Compound; System; Method; Si–O distance for the bond formed in the reaction, in the product [Å]
hydroxylated (101) surface of α-cristobalite SiO2, 4.9 OH nm⁻², all single silanols; reaction O-H* + SiH2(NEt2)2 → O-SiH2(NEt2)* + HNEt2 (first ligand exchange), 1.63 nm² cell; r2SCAN+rVV10; 1.66